AgNb3 (Cmmm) was studied in r2SCAN, where its Nb 4d orbital occupancy per atom equals 4.3, its occupied Nb 4d band centre relative to EF equals -1.82 eV, its Ag 4d orbital occupancy per atom equals 9.7 and its occupied Ag 4d band centre relative to EF equals -5.20 eV.